DFT results

wurtzite AlN, missing N atom paired with a Ga dopant on an Al site, charge +1, atom: N with 3 Al at 1.88 to 1.90 Å and 1 Ga at 1.96 Å, 2.0 Å from the defect
functional: HSE06 ΔSCF on r2SCAN geometries
remark: such values missed their lab check
binding-energy shift of the N 1s photoemission peak from its position in the defect-free material: 0.46 eV

Si-I, N interstitial paired with a substitutional N impurity, charge 0, atom: N with 3 Si at 1.77 to 1.82 Å, part of the defect
functional: HSE06 ΔSCF on r2SCAN geometries
remark: such values missed their lab check; one k-point can split like atoms by about 0.3 eV
N 1s XPS chemical shift vs. N on the Si site (q = -1): 0.33 eV

amorphous SiO2 with 4.1 OH per nm², N atom (in a molecule with no bond to the surface; bonded to H, C and Si) of intact adsorbed SiH2(NHtBu)2, coverage 0.69 per nm²
functional: PBEsol ΔSCF on r2SCAN+rVV10 geometries
remark: not checked against measurements; one small patch, and a learned potential made the glass; the surface is metastable, as it has a lower form
core-level N 1s binding-energy shift (relative to N bonded to H, C and Si in gaseous SiH2(NHtBu)2): -0.19 eV

amorphous Al2O3 with 7.2 OH groups/nm², N atom (in C10H31N5Ta; bonded to H, 2 C and Ta; donating an H bond to O) of reacted Ta(NMe2)5 (turned into C10H31N5Ta (with H from the slab, on O)), areal coverage of 0.45 per square nanometer
functional: r2SCAN ΔSCF on r2SCAN+rVV10 geometries
remark: not checked against measurements; one small patch, and a learned potential made the glass; the surface is metastable, as it has a lower form; other products may be lower
core-level N 1s binding-energy shift (relative to N bonded to 2 C and Ta in gaseous Ta(NMe2)5, the mean over its unlike such atoms): 1.67 eV
initial-state part of the N 1s shift (relative to N bonded to 2 C and Ta in gaseous Ta(NMe2)5, the mean over its unlike such atoms): 1.80 eV
final-state (screening) part of the N 1s shift (relative to N bonded to 2 C and Ta in gaseous Ta(NMe2)5, the mean over its unlike such atoms): -0.13 eV

Mo(110) with half a monolayer of O adsorbed at three-fold hollows in a (2×1) pattern, N atom (in C2H6N; bonded to 2 C, and to 2 Mo of the surface) of reacted HfCp(NMe2)3 (split into C9H17HfN2 (on Mo and O) and C2H6N (on Mo)), areal coverage of 0.89 per square nanometer
functional: RPBE ΔSCF on r2SCAN+rVV10 geometries
remark: not checked against measurements; other products may be lower
N 1s core-level shift relative to N bonded to 2 C and Hf in gas-phase HfCp(NMe2)3, with the work function of the adsorbate-free surface added: 0.65 eV

hydroxylated monoclinic ZrO2(-111), with 4.5 bridging OH per nm², N atom (in C9H24N3Zr; bonded to 2 C and Zr, and to Zr of the surface; one of 2 alike) of the adsorbed product of the step O-H* + Zr(NEtMe)4 → O-Zr(NEtMe)3* + HNEtMe, coverage 0.75 per nm²
functional: r2SCAN ΔSCF on r2SCAN+rVV10 geometries
remark: not checked against measurements; the product may have lower forms
N 1s core-level shift with respect to N bound to 2 C and Zr in gaseous Zr(NEtMe)4: -0.20 eV
initial-state part of the N 1s shift (relative to N bonded to 2 C and Zr in gaseous Zr(NEtMe)4): 0.81 eV
final-state (screening) part of the N 1s shift (relative to N bonded to 2 C and Zr in gaseous Zr(NEtMe)4): -1.01 eV

bare Rh(111), N atom (bonded to H and 2 Si) of intact adsorbed SiMe3(NHSiMe3), coverage 1.01 per nm²
functional: r2SCAN ΔSCF on r2SCAN+rVV10 geometries
remark: not checked against measurements; at best metastable, as a reacted form is lower
core-level N 1s binding-energy shift (relative to N bonded to H and 2 Si in gaseous SiMe3(NHSiMe3), after adding the adsorbate-free surface's work function): -0.72 eV
initial-state part of the N 1s shift (relative to N bonded to H and 2 Si in gaseous SiMe3(NHSiMe3), after adding the adsorbate-free surface's work function): 1.09 eV
final-state (screening) part of the N 1s shift (relative to N bonded to H and 2 Si in gaseous SiMe3(NHSiMe3), after adding the adsorbate-free surface's work function): -1.81 eV

hexagonal GaN, missing Ga atom paired with a Ge dopant on a Ga site, charge -2, atom: N with 3 Ga at 1.84 to 1.85 Å, 2.1 Å from the defect
functional: PBEsol ΔSCF on r2SCAN geometries
remark: such values missed their lab check
binding-energy shift of the N 1s photoemission peak from its position in the defect-free material: -2.10 eV

β-Si3N4(0001) with 6.0 NH2 and 6.0 NH per nm², N atom (in C4H14N3Zr; bonded to 2 H and Zr; accepting an H bond from N) of the adsorbed product of the step N-Zr(NMe2)3* + NH3 → N-Zr(NH2)(NMe2)2* + HNMe2 (earlier: Zr(NMe2)4 binds at N-H and loses NMe2 as HNMe2), coverage 0.67 per nm²
functional: r2SCAN ΔSCF on r2SCAN+rVV10 geometries
remark: not checked against measurements; the product may have lower forms
XPS chemical shift of N 1s vs. N bonded to 3 H in NH3(g): -4.47 eV
initial-state contribution to the N 1s core-level shift relative to N bonded to 3 H in gas-phase NH3: -1.72 eV
final-state relaxation contribution to the N 1s chemical shift from nitrogen bonded to 3 hydrogen atoms in the free NH3 molecule: -2.75 eV

pristine (-111) facet of m-HfO2, N atom (in C9H17HfN2; bonded to 2 C and Hf, and to Hf of the surface; one of 2 alike) of the adsorbed product of the step HfCp(NMe2)3 → Hf(C5H5)(NMe2)2* + NMe2*, areal coverage of 0.76 per square nanometer
functional: r2SCAN ΔSCF on r2SCAN+rVV10 geometries
remark: not checked against measurements; the product may have lower forms
N 1s BE shift with respect to N attached to 2 C and one Hf in the free CpHf(NMe2)3 molecule: 0.34 eV
initial-state N 1s binding-energy shift vs. N bound to 2 C and Hf in gas-phase CpHf(NMe2)3: 1.32 eV
final-state term of ΔE_B(N 1s) relative to N bonded to 2 C and Hf in gaseous Hf(C5H5)(NMe2)3: -0.98 eV

bare RuAl(110) surface, N atom (bonded to 2 C and Si, and to Ru of the surface) of intact adsorbed SiH3(NMe2), areal coverage of 1.00 per square nanometer
functional: PBEsol ΔSCF on r2SCAN+rVV10 geometries
remark: not checked against measurements; at best metastable, as a reacted form is lower
core-level N 1s binding-energy shift (relative to N bonded to 2 C and Si in gaseous SiH3(NMe2), after adding the adsorbate-free surface's work function): -0.05 eV

adsorbate-free Co(0001), N atom (bonded to 2 C and Si, and to Co of the surface; one of 2 alike) of intact adsorbed SiMe2(NMe2)2, areal coverage of 1.19 per square nanometer
functional: RPBE ΔSCF on r2SCAN+rVV10 geometries
remark: not checked against measurements; the hole is probably overscreened in this small cell
N 1s core-level shift (CLS) referenced to N with 2 C and one Si as neighbors in the free SiMe2(NMe2)2 molecule, with the adsorbate-free substrate's work function added: 0.70 eV

Si3N4 on the polar faces of Al0.25Ga0.75N, N atom (bonded to 1 Si at 1.84 Å, 1 Al at 1.91 Å and 2 Ga at 1.98 to 2.06 Å; 5.1 Å from the defect's centre; 0.7 Å into the Al0.25Ga0.75N from the interface at the N face (000-1) of Al0.25Ga0.75N) at an N vacancy (charge +3; 1.8 Å into the amorphous Si3N4 from the interface at the N face (000-1) of Al0.25Ga0.75N) in a stack
functional: PBEsol ΔSCF on HSE06 geometries
remark: atoms' shifts narrowly missed their lab check; one small model of the interface
N 1s core-level shift relative to the mean binding energy inside defect-free Al0.25Ga0.75N: 1.42 eV
N 1s initial-state shift with respect to the average binding energy in the interior of the Al0.25Ga0.75N without the defect: 1.40 eV
ΔE_B(N 1s), final-state component, referred to the average line inside the Al0.25Ga0.75N in the defect-free structure: 0.02 eV

Ru(0001) with one fcc-bound H atom per top-layer Ru atom, N atom (in NH2; bonded to 2 H, and to 2 Ru of the surface) of reacted NH (turned into NH2 (with H from the slab, on Ru)), areal coverage of 0.99 per square nanometer
functional: PBEsol ΔSCF on r2SCAN+rVV10 geometries
remark: not checked against measurements; other products may be lower
work-function-corrected N 1s binding energy shift vs. N with 3 bonded H neighbours in NH3 vapour (Φ of the adsorbate-free surface added): -2.21 eV

adsorbate-free W(110), N atom (bonded to 3 Si, and to W of the surface) of intact adsorbed trisilylamine, areal coverage of 0.88 per square nanometer
functional: PBEsol ΔSCF on r2SCAN+rVV10 geometries
remark: not checked against measurements; partly dissociated, with a bond stretched by over 18%; at best metastable, as a reacted form is lower
work-function-corrected N 1s binding energy shift vs. N with 3 bonded Si neighbours in SiH3(NSi2H6) vapour (Φ of the adsorbate-free surface added): -1.49 eV

Ge(100)-p(2×2) (clean, buckled dimers), N atom (bonded to 2 C and Si, and to Ge of the surface) of intact adsorbed SiMe3(NMe2), areal coverage of 0.78 per square nanometer
functional: PBEsol ΔSCF on r2SCAN+rVV10 geometries
remark: not checked against measurements
N 1s core-level shift relative to N bonded to 2 C and one Si in gas-phase SiMe3(NMe2): 0.78 eV

BN [F-43m, no. 216], nitrogen–boron divacancy, charge -2, atom: N with 3 B at 1.46 to 1.47 Å, 1.7 Å from the defect
functional: HSE06 ΔSCF on r2SCAN geometries
remark: such values missed their lab check
binding-energy shift of the N 1s photoemission peak from its position in the defect-free material: -3.76 eV

4H-SiC, N dopant on a C site paired with a B dopant on a Si site, 4H polytype, charge 0, on the Si site with 4 C at 1.89 to 1.90 Å and the C site with 4 Si at 1.88 to 1.90 Å, atom: N with 3 Si at 1.80 Å, part of the defect
functional: PBEsol ΔSCF on r2SCAN geometries
remark: such values missed their lab check
N 1s XPS chemical shift vs. N on the C site (q = +1): -1.56 eV

bare (001) surface of C54-TiSi2, N atom (in C8H24N4Ta; bonded to 2 C and Ta; N-C 1.44 to 1.46 Å, N-Ta 2.04 Å) of reacted Ta(NMe2)5 (split into C8H24N4Ta (on Si and Ti) and C2H6N (on Ti)), areal coverage of 0.64 per square nanometer
functional: r2SCAN ΔSCF on r2SCAN+rVV10 geometries
remark: not checked against measurements; the thin slab distorts; the surface is metastable, as it has a lower form; other products may be lower
N 1s binding energy shift relative to the average over inequivalent N atoms bonded to 2 C and Ta in gas-phase Ta(NMe2)5, with the work function of the adsorbate-free surface added: -0.73 eV
initial-state part of the N 1s shift (relative to N bonded to 2 C and Ta in gaseous Ta(NMe2)5, the mean over its unlike such atoms, after adding the adsorbate-free surface's work function): 1.24 eV
final-state (screening) part of the N 1s shift (relative to N bonded to 2 C and Ta in gaseous Ta(NMe2)5, the mean over its unlike such atoms, after adding the adsorbate-free surface's work function): -1.97 eV

pristine CoSi2(111) terminated by a complete Si–Co–Si triple layer, N atom (bonded to 2 H and C, and to Si of the surface) of intact adsorbed aniline, areal coverage of 0.91 per square nanometer
functional: r2SCAN ΔSCF on r2SCAN+rVV10 geometries
remark: not checked against measurements
core-level N 1s binding-energy shift (relative to N bonded to 2 H and C in gaseous aniline, after adding the adsorbate-free surface's work function): 0.98 eV
initial-state part of the N 1s shift (relative to N bonded to 2 H and C in gaseous aniline, after adding the adsorbate-free surface's work function): 3.55 eV
final-state (screening) part of the N 1s shift (relative to N bonded to 2 H and C in gaseous aniline, after adding the adsorbate-free surface's work function): -2.57 eV

Si3N4 on (1-100)-oriented GaN, N atom (bonded to 1 H at 1.02 Å and 2 Si at 1.69 to 1.71 Å; 5.0 Å into the amorphous Si3N4 from the interface) in a stack
functional: PBEsol ΔSCF on HSE06 geometries
remark: atoms' shifts narrowly missed their lab check; one small model of the interface; includes this model's interface dipole
N 1s BE shift (reference: mean peak position inside the GaN): 0.03 eV
ΔE_B(N 1s, initial state) relative to the GaN interior mean: -1.18 eV
core-hole screening contribution to the N 1s shift with respect to the average line in the interior of the GaN: 1.21 eV

hydroxylated anatase TiO2(001) surface (4.7 terminal OH/nm²), N atom (in C6H19N2Si, which has no bond to the surface; bonded to H, 2 C and Si; donating an H bond to O) of reacted SiMe2(NMe2)2 (turned into C6H19N2Si (with H from the slab, with no bond to the surface)), areal coverage of 0.78 per square nanometer
functional: PBEsol ΔSCF on r2SCAN+rVV10 geometries
remark: not checked against measurements; the real surface's full reconstruction is left out; other products may be lower
N 1s core-level shift with respect to N bound to 2 C and Si in gaseous bis(dimethylamino)dimethylsilane: 2.53 eV

bare a-InGaZnO4, N atom (bonded to 2 C and Ta, and to Zn of the surface) of intact adsorbed Ta(NMe2)5, areal coverage of 0.86 per square nanometer
functional: PBEsol ΔSCF on r2SCAN+rVV10 geometries
remark: not checked against measurements; one small patch, and a learned potential made the glass; partly dissociated, with a bond stretched by over 18%; at best metastable, as a reacted form is lower; a bond of the surface opens
core-level N 1s binding-energy shift (relative to N bonded to 2 C and Ta in gaseous Ta(NMe2)5, 1.44, 1.45 and 2.03 Å from its heavy neighbours): 0.90 eV

SiO2 on polar-face GaN, N atom (bonded to 1 H at 1.00 Å and 3 Ga at 1.95 to 1.96 Å; bonded to the added H; 6.2 Å into the GaN from the interface at the N face (000-1) of GaN) at interstitial H (charge +1; 5.2 Å into the GaN from the interface at the N face (000-1) of GaN) in a stack
functional: HSE06 ΔSCF
remark: atoms' shifts narrowly missed their lab check; one small model of the interface
defect-induced shift in the N 1s binding energy of the same atom: 1.20 eV